TaNbN2 in Cm, at 12 GPa by WC => density of electronic states g(E) within roughly 0.2 eV on either side of the Fermi level 0.257 states/eV per atom
VHfCN in R3m, -1.5% strain applied along the [1-100] axis by rev-vdW-DF2 => density of electronic states g(E) within roughly 0.2 eV on either side of the Fermi level 0.442 states/eV per atom, Fermi-surface average of v_F 4.004 10⁵ m/s
LaRuPb in P4/nmm by HSE06 => density of electronic states g(E) within roughly 0.2 eV on either side of the Fermi level 0.772 states/eV per atom, Voigt–Reuss–Hill shear modulus 28.82 GPa, modulus of elasticity (Hill average) 75.52 GPa, elastic stiffness constant C11 136.9 GPa, elastic stiffness constant C12 64.56 GPa, elastic stiffness constant C13 29.14 GPa
Mg4CuPdGe2 in P-6m2 by r²SCAN => density of electronic states g(E) within roughly 0.2 eV on either side of the Fermi level 0.323 states/eV per atom
AgCu3Au3 in I4mm by r²SCAN => density of electronic states g(E) within roughly 0.2 eV on either side of the Fermi level 0.275 states/eV per atom
FeNi4Zn2Sn in P4/mmm by PBEsol+SOC (remark: not the ground state) => density of electronic states g(E) within roughly 0.2 eV on either side of the Fermi level 0.750 states/eV per atom, max. atomic spin moment m_s 2.779 μB, largest orbital moment magnitude on any atom 0.080 μB
AgCuZn4 in C2/m by rev-vdW-DF2 => density of electronic states g(E) within roughly 0.2 eV on either side of the Fermi level 0.209 states/eV per atom
delta′-NbN by HSE06 => density of electronic states g(E) within roughly 0.2 eV on either side of the Fermi level 0.140 states/eV per atom
CaPt2AlSn in P4/nmm, +2% axial strain along [110] at fixed cross-section by PBEsol => density of electronic states g(E) within roughly 0.2 eV on either side of the Fermi level 0.558 states/eV per atom, strain energy per atom 2.406 meV/atom, applied uniaxial stress (σ > 0 for tension) 1.964 GPa
AuZn5 in P-62m by r²SCAN => density of electronic states g(E) within roughly 0.2 eV on either side of the Fermi level 0.156 states/eV per atom
MgMnZn in P4/nmm by TM => density of electronic states g(E) within roughly 0.2 eV on either side of the Fermi level 0.601 states/eV per atom
MoP2 in C2/m, +2.4% strain applied along the [001] axis by r²SCAN => density of electronic states g(E) within roughly 0.2 eV on either side of the Fermi level 0.201 states/eV per atom, strain energy per atom 8.119 meV/atom, applied uniaxial stress (σ > 0 for tension) 7.495 GPa
InN in P-6m2 by OFR2 => density of electronic states g(E) within roughly 0.2 eV on either side of the Fermi level 0.167 states/eV per atom, Fermi-surface average of v_F 3.759 10⁵ m/s
CoNi7Si2 in I4/mmm by MS0 (remark: not the ground state; doubtful) => density of electronic states g(E) within roughly 0.2 eV on either side of the Fermi level 0.605 states/eV per atom, spin polarisation in the vicinity of the Fermi level -42.33 %
MoPt3 in R-3m by PBEsol => density of electronic states g(E) within roughly 0.2 eV on either side of the Fermi level 0.877 states/eV per atom, Fermi-surface average of v_F 4.934 10⁵ m/s, Voigt–Reuss–Hill shear modulus 91.50 GPa, modulus of elasticity (Hill average) 248.0 GPa, elastic stiffness constant C11 427.9 GPa, elastic stiffness constant C12 259.3 GPa
CaLaPt2Si4 in Amm2 by r²SCAN => density of electronic states g(E) within roughly 0.2 eV on either side of the Fermi level 0.376 states/eV per atom, Voigt–Reuss–Hill shear modulus 53.34 GPa, modulus of elasticity (Hill average) 138.6 GPa, Voigt-Reuss-Hill Poisson ratio ν_VRH 0.299, polycrystalline P-wave velocity 5.028 km s⁻¹, transverse wave speed c_T in a polycrystalline solid 2.691 km s⁻¹